quartz (silicon(IV) oxide) (P3_221), gallium–sulfur complex (Ga_Si–S_O), charge +2, spin 1/2, about C1 symmetry, nucleus: O with 1 S at 1.58 Å and 1 Si at 1.74 Å, 1.58 Å from the atom with the most spin
functional: DFT-HSE06
¹⁷O A-tensor eigenvalue of smallest magnitude: 9.40 MHz
¹⁷O principal hyperfine coupling constant (middle by magnitude): 10.3 MHz
principal component of A(¹⁷O) with the largest absolute value: -83.6 MHz
core-polarisation term of the isotropic ¹⁷O HFCC: 25.7 MHz

amorphous CaMgSi2O6, reaction Ca-O + HF → Ca-F + H-O of one molecule with one Ca-O bond, at one 2.36 Å bond picked as typical, with the attacked Ca bonded to 6 O, and the leaving O to 1 Si, 1 Mg and 1 Ca at angles of 104° and 129° to the bond
functional: rev-vdW-DF2 on r2SCAN+rVV10 geometries
remark: barely checked against measurements; a learned potential made the glass; other bonds change too; probably about 0.2 eV too low, to judge by coupled cluster on molecules; the search is unsure in glasses with a metal; the attacked bond doesn't fully break
energy of the transition state with respect to the separated reactants (free molecule and glass): 0.28 eV
energy barrier relative to the most stable pre-reaction complex at the bond: 0.78 eV

ZnO (P63mc) with P on 6.25% of the Zn sites (2.6×10²¹ cm⁻³), periodic array of neutral dopants, at the undoped r2SCAN lattice, site symmetry m, no spin-orbit coupling
functional: LAK on r2SCAN geometries
remark: not checked against measurements
relative band velocity at EF (doped/undoped, with the dopant-array band-folding correction): 0.87
Fermi-surface spectral weight of the unfolded band: 71 %
P character of the band at the Fermi surface: 4.1 %
Fermi-surface band character from the original atom on the dopant site, before substitution: 2.7 %

amorphous In-Ga-Zn oxide (In:Ga:Zn = 5:1:6), O atom (of a hydroxyl; neighbours In at 2.17 Å (which has 5 O), Zn at 2.25 Å (5 O), In at 2.37 Å (5 O); H at 0.973 Å; 0.97 Å from the defect) at an O vacancy holding two H (charge +2; as one H on metal and a hydroxyl; the missing O was bonded to 1 In and 2 Zn; nearest metals Zn at 1.9 Å, Zn at 2.0 Å, In at 2.2 Å, Zn at 2.7 Å and Zn at 3.1 Å)
functional: DFT-r2SCAN
remark: such values missed their lab check; a learned potential made the glass; the sign means little, as η is near 1
NQCC C_Q for ¹⁷O: -6.11 MHz
ηQ: 0.92

4H-carborundum (P6_3mc), nitrogen–sulfur complex (N_C–S_C), 4H polytype, charge 0, spin 1/2, on the hexagonal site of C and the quasi-cubic site of C, about Cs symmetry, nucleus: C with 4 Si at 1.88 to 1.89 Å, 3.56 Å from the atom with the most spin, mean of 2 alike
functional: r2SCAN on HSE06 geometries
remark: probably depends on the cell's size; in a test radical the isotropic part was over 25% off the all-electron value
A_iso(¹³C): 26.4 MHz
dipolar ¹³C hyperfine coupling constant T (A∥ = a_iso + 2T): 0.25 MHz

amorphous Si4O5N2, reaction Si-N + HCl → Si-Cl + H-N of one molecule with one Si-N bond, at one 1.71 Å bond picked as typical, with the attacked Si bonded to 1 O and 3 N, and the leaving N to 3 Si at angles of 113° and 119° to the bond
functional: r2SCAN+rVV10
remark: a learned potential made the glass
zero-point vibrational energy correction for the pre-reactive complex with respect to the separated molecule and glass: 0.07 eV

InGaZnO4 (amorphous), Ga atom (bonded to 5 O; 3.96 Å from the defect) at an O vacancy with one H 4.0 Å away (charge -1; as H on metal; the missing O was bonded to 1 In, 1 Ga and 1 Zn; the metals nearest to the vacant site are Ga at 1.4 Å, In at 1.7 Å, Zn at 2.2 Å, Zn at 3.3 Å and In at 3.5 Å)
functional: DFT-r2SCAN
remark: not checked against measurements; a learned potential made the glass; metals trap two of the electrons, and in HSE06 such forms are almost never as stable as charge +1; without the cell's charged background, about 0.2 eV higher per unit of positive charge; with the core hole its sign may differ
initial-state ΔBE(Ga 1s) vs. the Ga mean in the defect-free film: -0.60 eV
initial-state Ga 1s core-level shift (CLS) from the same atom's binding energy in the pristine structure: 0.08 eV

(2×1) Ge(100) with Cl on every dimer atom, one each, after 6.3 nm⁻² of the Cl is displaced by F, removal of one surface atom as GeF(g), 1.28 nm² cell
functional: r2SCAN+rVV10
remark: not checked against measurements; an upper bound
E_rem, lowest value among the sites found, any ligands sourced from the surface: 4.34 eV

diamond cubic Si (Fd-3m), Zn on Si's site next to interstitial Co, charge -1, spin 1, about C3v symmetry, nucleus: Co with 1 Zn at 2.40 Å and 9 Si at 2.48 to 2.78 Å, part of the defect and with the most spin
functional: PBEsol on HSE06 geometries
remark: transition-metal guests' couplings missed their lab check; the orbital term is left out, and may be large
A_iso(⁵⁹Co): -95.4 MHz
axial part (A∥ − A_iso)/2 of the ⁵⁹Co hyperfine coupling: 16.9 MHz

(110) CuCl, ligand transfer Cl* + Sn(acac)2 → acac* + SnCl(acac), which hands acac to a top Cu atom (originally bonded to 3 Cl), 1.60 nm² cell
functional: RPBE//r2SCAN+rVV10
remark: not checked against measurements; the product has a lower form; the whole slab distorted, so it may not be the real surface
net reaction energy including product desorption, relative to the separated reactants: 1.04 eV
desorption energy (E_des) of the gas-phase product: -0.22 eV

Ga2O3 (amorphous), O atom (bonded to 3 Ga; 2.90 Å from the defect) at an O vacancy holding one H (charge -1; as H on metal; the missing O was bonded to 3 Ga; nearest metals Ga at 2.0 Å, Ga at 2.0 Å, Ga at 2.6 Å, Ga at 2.7 Å and Ga at 3.0 Å)
functional: LAK on r2SCAN geometries
remark: such values missed their lab check; a learned potential made the glass; metals trap two of the electrons
NQCC C_Q for ¹⁷O: 3.88 MHz

zinc-blende GeSi (F-43m), interstitial iron atom (Fe_i), ordered model, charge +1, 3 unpaired electrons
functional: DFT-r2SCAN
remark: rough, as its electronic state depends on the k-points
Fe self-force constant along the softest principal axis: 3.8 eV/Å²
middle eigenvalue of the on-site force-constant matrix of Fe: 3.9 eV/Å²
on-site IFC of Fe (stiffest axis): 6.9 eV/Å²

monoclinic HfO2 (P21/c), W on Hf's site, in the growth that favours it most, with chemical potentials relative to the elements of 0 eV for W and -5.11 eV for Hf
functional: r2SCAN with HSE06 band edges
remark: not checked against measurements
formation energy (charge -4, Fermi level at VBM): 21.92 eV

amorphous In-Ga-Zn oxide (In:Ga:Zn = 1:4:1), O atom (neighbours Ga at 1.80 Å (which has 4 O), Ga at 2.04 Å (5 O), In at 2.14 Å (6 O)), defect-free, quenched sample 1, 1 eV broadening, energy scale calibrated to ZnO's measured peak
functional: LAK with a full core hole on r2SCAN geometries
remark: such values missed their lab check; a learned potential made the glass
location of the 5th of 5 maxima in the O K-edge absorption cross-section: 545.1 eV

GaSb (F-43m) with Be replacing 1.56% of the Ga atoms (2.7×10²⁰ cm⁻³), periodic array of neutral dopants, at the undoped r2SCAN+rVV10 lattice, no spin-orbit coupling
functional: DFT-r2SCAN
remark: not checked against measurements
relative band velocity at EF (doped/undoped, with the dopant-array band-folding correction): 0.99
Fermi-surface spectral weight of the unfolded band: 99 %
Be character of the band at the Fermi surface: 0.3 %
Fermi-surface band character from the original atom on the dopant site, before substitution: 0.4 %

antipolar orthorhombic Pbca ZrO2, clamped to the polar phase's (101) plane at -1% biaxial strain, in its own lowest orientation
functional: r2SCAN+rVV10
remark: not checked against measurements
total energy relative to the ferroelectric orthorhombic (Pca2_1) film: -18.0 meV per formula unit

GaAs (F-43m) with Zr replacing 3.12% of the Ga atoms (6.9×10²⁰ cm⁻³), periodic array of neutral dopants, at the undoped r2SCAN lattice, no spin-orbit coupling
functional: TASK on r2SCAN geometries
remark: not checked against measurements
computed change in Eg with doping (host-like valence edge to host-like conduction edge): 0.127 eV

amorphous In-Ga oxide (In:Ga = 2:1), In atom (bonded to 5 O; to 6 O without the defect; 2.54 Å from the defect) at an O vacancy holding one H (charge +1; as H on metal; the missing O was bonded to 4 In; nearest metals In at 2.1 Å, In at 2.1 Å, In at 2.4 Å, In at 2.5 Å and Ga at 3.4 Å)
functional: DFT-r2SCAN
remark: such values missed their lab check, which had only other elements; a learned potential made the glass
¹¹⁵In nuclear quadrupole coupling constant (C_Q): 320 MHz
ηQ: 0.59

a shorted capacitor of tetragonal (P4mm) PbZr0.5Ti0.5O3 (001) between Cu(001) electrodes, 16 cation planes thick, ending in (Zr,Ti)O2 below and PbO above, ordered alloy, fcc Cu strained to fit the film, single domain, polarized away from the top interface
functional: PBEsol with a finer k-mesh on r2SCAN+rVV10 geometries
remark: the same calculation in HSE06 missed its lab check; an interface reacted; a band edge may be pinned at the Fermi level
Schottky barrier for electrons ΦBn (P away from the contact): 0.83 eV
Φn (P pointing toward the interface): 0.19 eV
hole Schottky barrier height with polarization pointing away from the interface: 1.57 eV
φBp at the interface where P points from the film into the electrode: 2.21 eV

gaseous NH, name: imidogen
functional: G0W0@ωB97X-D3(BJ)//ωB97X-D3(BJ)
remark: not checked against measurements
ionisation energy of occupied level 1, counted from the highest, degenerate levels grouped: 13.5 eV
ionisation energy of occupied level 2, counted from the highest, degenerate levels grouped: 13.7 eV
ionisation energy of occupied level 3, counted from the highest, degenerate levels grouped: 15.4 eV
ionisation energy of occupied level 4, counted from the highest, degenerate levels grouped: 24.5 eV
ionisation energy of occupied level 5, counted from the highest, degenerate levels grouped: 28.1 eV

O vacancy with added H and F near the interface of amorphous Al2O3 on amorphous SiO2, 0.6 Å into the amorphous Al2O3 from interface 1
functional: HISS
remark: one site in one model; includes a wider rearrangement of the stack; the same calculation in HSE06 missed its lab check
(+2/0) charge transition level above the a-Al2O3 VBM: 3.81 eV

gaseous TiCl3(OCH2CF3), name: trichloro(2,2,2-trifluoroethoxo)titanium
functional: G0W0@ωB97X-D3(BJ)//ωB97X-D3(BJ)
remark: not checked against measurements
ionisation energy of occupied level 7, counted from the highest, degenerate levels grouped: 13.3 eV
ionisation energy of occupied level 8, counted from the highest, degenerate levels grouped: 13.6 eV
ionisation energy of occupied level 9, counted from the highest, degenerate levels grouped: 15.5 eV
ionisation energy of occupied level 10, counted from the highest, degenerate levels grouped: 15.7 eV
ionisation energy of occupied level 11, counted from the highest, degenerate levels grouped: 16.1 eV
ionisation energy of occupied level 12, counted from the highest, degenerate levels grouped: 17.2 eV

amorphous oxide with a metal composition of In:Ga:Zn = 5:1:3, Zn atom (bonded to 4 O; 3.35 Å from the defect) at interstitial H (charge -1; as H on metal; nearest metals In at 1.8 Å, In at 1.9 Å, Zn at 2.8 Å, Ga at 2.9 Å and Zn at 3.2 Å)
functional: HSE06 on r2SCAN geometries
remark: such values missed their lab check; a learned potential made the glass; usually not the lowest form at this charge
⁶⁷Zn NMR quadrupolar coupling parameter C_Q: -30.0 MHz

the gas-phase ligand exchange NbH3Cl2 + SiH4 → NbH4Cl + SiH3Cl
functional: PW6B95-D3(BJ)//ωB97X-D3(BJ)
remark: not checked against measurements; the saddle lies below the separated products
enthalpy of activation at 298 K (singlet pathway, from separated reactants): 58.2 kJ/mol